Calculated properties

| Formula | Functional | Remark | Work of separation per unit area [J/m2] |
|---|---|---|---|
| Ta(110) grown on Nb2O5(001) | r2SCAN+rVV10 | this method failed a lab check: work of separation | 2.62 |
| P63/mmc Hf(10-11) on I4122 CdAs2(110) | r2SCAN+rVV10 | this method failed a lab check: work of separation | 3.00 |